crystal	space group	case	method	remark	⁹¹Zr dipolar hyperfine term T (A∥ = a_iso + 2T) [MHz]
monoclinic ZrO2	P21/c	La on Zr's site next to interstitial H, charge -1, spin 1/2, about C1 symmetry, nucleus: Zr with 7 O at 2.06 to 2.28 Å, 3.58 Å from the atom with the most spin	PBEsol on HSE06 geometries	hardly checked against measurements for such a metal; this charge is never the stable one; the orbital term is left out, and may be large; the isotropic part lacks core polarization	0.80